DFT results

Calculations on the band of the umbrella of CH3 bonded to O (3 modes per cell) at the reacting site before the step O-Hf(OMe)3* → O-HfH(OMe)2* + H2C=O (earlier: Hf(OMe)4 monomer binds at O-H and loses OMe as MeOH) on Q³ α-cristobalite SiO2(101) surface (4.9 SiOH nm⁻²) (1.6 nm² cell) with r2SCAN+rVV10 (remark: such values missed their lab check in r2SCAN+rVV10) yield a harmonic wavenumber (intensity-weighted mean) of 1469 cm-1 and a harmonic wavenumber with D in place of H of 1097 cm-1.
Calculations on the band of the bend of CH bonded to two C and Ru (mixed with the C-C stretch of CH bonded to two C and Ru; the 3rd highest in wavenumber of 6 such; 2 modes per cell) at the reacting site after the step RuCp2 → Ru(C5H5)* + C5H5* on clean (111) surface of rhodium (1.0 nm² cell) with rev-vdW-DF2 (remark: such values missed their lab check in r2SCAN+rVV10; the product may have lower forms) yield a harmonic wavenumber (intensity-weighted mean) of 1039 cm-1.
Calculations on the band of the rock of CH3 bonded to Si (mixed with the antisymmetric Si-C stretch of CH3 bonded to Si; the 2nd highest in wavenumber of 3 such; 2 modes per cell) at the reacting site after the step N-H* + SiMe3(NMe2) → N-SiMe3* + HNMe2 on β-Si3N4(10-10) with 4.5 NH2/nm² and 4.5 NH/nm² (1.3 nm² cell) with r2SCAN+rVV10 (remark: such values missed their lab check in r2SCAN+rVV10; the product may have lower forms) yield a harmonic wavenumber (intensity-weighted mean) of 775 cm-1 and a harmonic wavenumber with D in place of H of 639 cm-1.
With GGA-PBEsol, we obtain for the band of the bend of SiH bonded to three Si (8 modes per cell) at the reacting site after the step SiCl4(g) → SiCl3* + Cl* (at two bonded surface atoms (bare Si and bare Si)) on otherwise H-saturated Si(110) surface (1.3 nm² cell) (remark: the product may have lower forms) a harmonic wavenumber (intensity-weighted mean) of 592 cm-1.
With r²SCAN, we obtain for the C_i–C_i center in C (Fd-3m, #227) (charge -1, C1 symmetry, local vibrational mode: the 5th highest of 9 found about its light atoms) a harmonic wavenumber of 1514 cm-1 and a harmonic wavenumber (¹³C in place of ¹²C at both of the defect's C) of 1506 cm-1.
With PBEsol at r2SCAN's lattice, we obtain for the Ga_As–N_As center in GaAs (charge 0, Cs symmetry, local vibrational mode: the 2nd highest of 3) (remark: the ground state's spin is unsure; another spin is lower in r2SCAN) a harmonic wavenumber (64-site cell, one k-point) of 423 cm-1.
With r2SCAN+rVV10, we obtain for the band of the symmetric Cu-C stretch of C bonded to three Cu and O (mixed with the motion of the slab's own bonds; skeletal bend at Cu bonded to C and 9 Cu; one mode per cell) at the reacting site after the step Mo(CO)6 → Mo(CO)5* + CO* on clean (111) surface of copper (0.9 nm² cell) (remark: such values missed their lab check in r2SCAN+rVV10; the product may have lower forms) a harmonic wavenumber of 335 cm-1.
With r²SCAN, we obtain for the C_As–Te_As center in AlAs (charge 0, Cs symmetry, local vibrational mode: the 6th highest of 13 found about its light atoms, mostly of atoms other than the defect's C, in a phonon gap) (remark: its lab check passed, but had no case like this; further local modes may be missing) a harmonic wavenumber of 314 cm-1.
Calculations on the band of the Al-Cl stretch of Cl bonded to Al and Mo (mixed with the Mo-Cl stretch of Cl bonded to Mo; one mode per cell) at the reacting site after the step MoO2Cl2 → MoO2Cl* + Cl* on clean (111) surface of aluminum (1.1 nm² cell) with r2SCAN+rVV10 (remark: such values missed their lab check in r2SCAN+rVV10; the product may have lower forms) yield a harmonic wavenumber of 364 cm-1.
Calculations on the Si_Hf–Ti_Hf center in monoclinic HfO2 (P2_1/c, #14) (charge -1, C1 symmetry, local vibrational mode: the 3rd highest of 3, mainly a stretch of O-Si) with HSE06 at r2SCAN's lattice (remark: its lab check passed, but had no case like this; may lie within the host's longitudinal optical band) yield a harmonic wavenumber of 874 cm-1.
With HSE06 at r2SCAN's lattice, we obtain for the O_i–O_i center in bixbyite Y2O3 (charge -2, C1 symmetry, local vibrational mode: the 3rd highest of 4) (remark: its lab check passed, but had no case like this; may lie within the host's longitudinal optical band) a harmonic wavenumber of 639 cm-1.
Calculations on the B_Si–Ga_Si center in 4H-SiC (P6_3mc, #186) (4H polytype, charge -1, C1 symmetry, local vibrational mode: the 3rd highest of 3, in a phonon gap) with PBEsol at r2SCAN's lattice (remark: its lab check passed, but had no case like this) yield a harmonic wavenumber (96-site cell, one k-point) of 654 cm-1.
Calculations on the band of the in-plane vibration of H bonded to three Ru (mixed with the up-and-down vibration of H bonded to three Ru; the higher in wavenumber of 2 such; 3 modes per cell) at the reacting site before the step SiH2* → SiH* + H* (earlier: SiH4 dissociates at its bond to H, then the fragment gives H to the face) on bare Ru(0001) (1.0 nm² cell) with rev-vdW-DF2 (remark: such values missed their lab check in r2SCAN+rVV10; one H had left the Si atom beforehand, which the equation doesn't show) yield a harmonic wavenumber (intensity-weighted mean) of 737 cm-1.
With r²SCAN, we obtain for B on Ga's site next to a vacancy of N in wurtzite GaN (P63mc) (charge +1, C3v symmetry, local vibrational mode: the 4th highest of 5, in a phonon gap) (remark: its lab check passed, but had no case like this) a harmonic wavenumber of 425 cm-1 and a harmonic wavenumber (¹⁰B in place of ¹¹B at the defect's B) of 430 cm-1.
Calculations on the band of the antisymmetric deformation of CH3 bonded to Al and Mo (the lower in wavenumber of 2 such; one mode per cell) at the reacting site after the step AlMe3 → AlMe2* + Me* on clean (110) surface of molybdenum (1.1 nm² cell) with rev-vdW-DF2 (remark: such values missed their lab check in r2SCAN+rVV10; the product may have lower forms) yield a harmonic wavenumber of 1288 cm-1.
With rev-vdW-DF2, we obtain for the band of the torsion of CH3 bonded to N (mixed with the skeletal bend at Hf bonded to three N and S; 2 modes per cell) at the reacting site after the step S-H* + Hf(NMe2)4 → S-Hf(NMe2)3* + HNMe2 on fully passivated Ge(100)-2×1 with one SH on each dimer atom along one side of the row and one H on each along the other (1.3 nm² cell) (remark: the product may have lower forms) a harmonic wavenumber (intensity-weighted mean) of 299 cm-1.
With r2SCAN+rVV10, we obtain for the band of the O-H stretch of hydrogen-bonded OH bonded to two Al and Hf (the lower in wavenumber of 2 such; one mode per cell) at the reacting site after the step O-H* + Hf(OMe)4 → O-Hf(OMe)3* + MeOH on hydroxylated α-Al2O3(0001), with 15.3 bridging OH per nm² (1.4 nm² cell) (remark: such values missed their lab check in r2SCAN+rVV10; the product may have lower forms) a harmonic wavenumber of 3622 cm-1 and a harmonic wavenumber with D in place of H of 2633 cm-1.
With r²SCAN, we obtain for the La_Hf–H_i center in HfSiO4 (I4_1/amd, #141) (charge 0, C1 symmetry, local vibrational mode: the 4th highest of 4, a bend or wag of H across its bond to O, in a phonon gap) (remark: its lab check passed, but had no case like this) a harmonic wavenumber of 751 cm-1.
With r²SCAN, we obtain for the Se_P–H_i center in InP (charge 0, C3v symmetry, further mode above the host's phonon bands: the highest of 3, largest on a P with 4 In and 1 H as neighbours) a harmonic wavenumber of 354 cm-1.
Calculations on O on F's site in CaF2 (Fm-3m) (charge -1, Td symmetry, local vibrational mode: the only one, 3-fold degenerate) with PBEsol at r2SCAN's lattice yield a harmonic wavenumber of 471 cm-1.
With r2SCAN+rVV10, we obtain for the band of the symmetric C-H stretch of CH3 bonded to Al (one mode per cell) at the reacting site after the step AlMe2* → AlMe* + Me* (earlier: AlMe3 monomer dissociates at its bond to Me) on clean amorphous InGaZnO4 surface (1.2 nm² cell) (remark: such values missed their lab check in r2SCAN+rVV10; one small patch, and a learned potential made the glass; the product may have lower forms) a harmonic wavenumber of 2994 cm-1, an anharmonic wavenumber (Morse estimate) of 2866 cm-1 and a harmonic wavenumber with D in place of H of 2151 cm-1.
Calculations on the band of the Mo-Cl stretch of Cl bonded to Mo (one mode per cell) at the reacting site after the step MoO2Cl2 → MoOCl2* + O* on clean (111) surface of iridium (1.0 nm² cell) with r2SCAN+rVV10 (remark: such values missed their lab check in r2SCAN+rVV10; the product may have lower forms) yield a harmonic wavenumber of 409 cm-1.
With r²SCAN, we obtain for Al on Ge's site next to Si on Ge's site in alpha-quartz GeO2 (P3121) (charge -1, C1 symmetry, local vibrational mode: the 5th highest of 11, in a phonon gap) (remark: its lab check passed, but had no case like this) a harmonic wavenumber of 672 cm-1, a harmonic wavenumber (³⁰Si in place of ²⁸Si at the defect's Si) of 664 cm-1 and a harmonic wavenumber (¹⁸O in place of ¹⁶O at an O 1.64 Å from the defect's Si) of 663 cm-1.
Calculations on the O_P–O_P center in GaP (charge +2, C2v symmetry, local vibrational mode: the 3rd highest of 6 found about its light atoms, shared by the defect's O and O) with r²SCAN (remark: may lie within the host's longitudinal optical band) yield a harmonic wavenumber of 419 cm-1, a harmonic wavenumber (64-site cell, one k-point) of 416 cm-1 and a harmonic wavenumber (¹⁸O in place of ¹⁶O at both of the defect's O) of 402 cm-1.